First-principles data

Q: What does DFT-r2SCAN give for Cs2HI (P4/mbm) (-0.5% biaxial strain in the (001) plane) (remark: without LO-TO splitting)?
A: The maximum zone-center phonon frequency (no LO-TO splitting) is 608 1/cm.

Task: estimate the DFT-HSE06 result for SnHg4Se2Te3 (R3m).
Answer: theoretical bandgap 0.00 eV

Q: What does r²SCAN+SOC give for gold aluminum selenide (AuAlSe2) (R-3m)?
A: The hole eff. mass (directional harmonic avg.) is 0.521 mₑ.

Q: What does DFT-r2SCAN give for platinum nickel palladium silicide (Pt5NiPdSi2) (I-4m2) (+0.5% biaxial strain in the (001) plane)?
A: The density of electronic states g(E) within roughly 0.2 eV on either side of the Fermi level is 0.637 states/eV per atom, the strain-induced change in total energy is 0.572 meV atom⁻¹ and the mean biaxial stress (tension positive) is 1.023 GPa.

Q: What does DFT-r2SCAN give for Ce2FeGe4 (Amm2) (-1% uniaxial strain along [100])?
A: The magnetic moment is 0.30 μB/atom.

Q: What does r²SCAN+D3(BJ) give for Ta2GeSeTe (P3m1)?
A: The bulk elastic modulus is 54 GPa.

Q: What does DFT-PBEsol give for indium iron tantalum oxide (InFeTa2O8) (Cm)?
A: The magnetic moment is 0.42 μB/atom.

Q: What does r²SCAN+rVV10+SOC give for RePtS3Se (P3m1)?
A: The magnetic moment is 0.16 μB/atom.

Q: What does DFT-PBEsol give for B3Al5As3Bi5 (R3m)?
A: The E_form is 0.33 eV/atom.

Q: What does HSE06+D3(BJ) give for copper zirconium telluride (Cu2ZrTe3) (P21/m) (remark: doubtful)?
A: The theoretical E_g^dir is 0.509 eV.

Q: What does evGW0@r²SCAN give for Ag4Ge2S4TeSe (Cm) (-2% biaxial strain in the (001) plane)?
A: The theoretical E_g^dir is 1.439 eV.

Q: What does r²SCAN+rVV10 give for intermetallic LiMgIr4Sn4 (Pmm2)?
A: The theoretical bandgap is 0.00 eV.

Task: estimate the DFT-r2SCAN result for Ca2ScBiSn2O9 (Cmmm) (remark: doubtful).
Answer: hole eff. mass (directional harmonic avg.) 1.318 mₑ

Task: estimate the DFT-PBEsol result for magnesium beryllium zinc sulfide (MgBe2Zn2S5) (R3m) (R3m order with 40% unlike pairs).
Answer: cell volume per atom 17.8 Å3/atom

Task: estimate the PET-MAD-S 1.6 (machine-learned potential) result for Cs3H2F (P-3m1).
Answer: shear modulus (VRH average) 8.42 GPa, Young's modulus (Voigt–Reuss–Hill average) 20.71 GPa, relative total energy (Cmcm phase taken as zero) -3.21 meV atom⁻¹, Hill-averaged Poisson ratio 0.231, polycrystalline longitudinal elastic wave velocity v_l 2.497 km/s and S-wave velocity of the polycrystalline material 1.478 km/s

Q: What does rVV10 give for C7H5Cl2NO2 (P-1)?
A: The hole eff. mass (directional harmonic avg.) is 4.017 mₑ, the shear modulus (VRH average) is 5.37 GPa, the Young's modulus (Voigt–Reuss–Hill average) is 14.26 GPa and the Hill-averaged Poisson ratio is 0.329.

Q: What does MACE-MPA-0+D3(BJ) (machine-learned potential) give for lanthanum arsenate (I41/amd) (-1% biaxial strain in the (001) plane)?
A: The cell volume per atom is 14.9 Å3/atom.

Task: estimate the MACE-MPA-0 (machine-learned potential) result for intermetallic Sc5Pt4Zn (P4/mmm).
Answer: shear modulus (VRH average) 42.32 GPa, Young's modulus (Voigt–Reuss–Hill average) 113.2 GPa, C11 150.4 GPa, C12 100.6 GPa, C13 95.91 GPa and C33 155.1 GPa

Q: What does PET-MAD-S 1.6 (machine-learned potential) give for FrKGaAgCl6 (F-43m)?
A: The polycrystalline longitudinal elastic wave velocity v_l is 3.656 km/s, the S-wave velocity of the polycrystalline material is 1.966 km/s and the Debye temperature from elastic constants is 218.9 K.

Task: estimate the MACE-MPA-0 (machine-learned potential) result for Pd2AuAgSn4 (P-3m1).
Answer: bulk elastic modulus 73 GPa

Q: What does DFT-r2SCAN give for LaHfNO2 (I212121) (at 2.5 GPa)?
A: The enthalpy difference with respect to the Pmma structure is -113.5 meV atom⁻¹.

Q: What does DFT (LDA) give for cubic double perovskite strontium aluminum niobate?
A: The cell volume per atom is 11.4 Å3/atom.

Task: estimate the LAK result for strontium silver sulfide (SrAg2S2) (I41/amd).
Answer: hole eff. mass (directional harmonic avg.) 0.572 mₑ

Q: What does LAK give for hafnium zirconium oxide (Hf3ZrO8) (I-42m) (+1% biaxial strain in the (001) plane) (remark: doubtful)?
A: The CBM effective mass is 0.92 mₑ.

Task: estimate the DFT-r2SCAN result for zirconium aluminum germanide (Zr5Al2Ge3) (R-3m).
Answer: cell volume per atom 21.4 Å3/atom

Q: What does DFT-r2SCAN give for cesium lithium chromium hydride (Cs2LiCrH6) (P-3m1) (spins alternating (10-10) planes)?
A: The theoretical bandgap is 3.41 eV.

Task: estimate the DFT-HSE06 result for HfNbSe2Te2 (P3m1).
Answer: theoretical bandgap 0.00 eV

Task: estimate the r²SCAN+D3(BJ)-ATM result for lanthanum indium oxide (La4In2O) (I4/mmm).
Answer: cell volume per atom 29.9 Å3/atom

Q: What does DD-r²SCANH give for C38H40Cl6N6O2S2 (P-1) (at 0.5 GPa)?
A: The theoretical E_g^dir is 1.208 eV.

Task: estimate the DFT-PBEsol result for intermetallic MnFeNi4Ga2 (P4/mmm).
Answer: wavenumber of the lowest-lying optical phonon at the Brillouin zone centre (negative if imaginary) 148.6 1/cm

Task: estimate the DFT-HSE06 result for Cd3STe2 (Imm2).
Answer: theoretical bandgap 1.41 eV

Task: estimate the MACE-MPA-0 (machine-learned potential) result for magnesium yttrium manganese sulfide (Mg2Y2MnS6) (C2/m).
Answer: bulk elastic modulus 53 GPa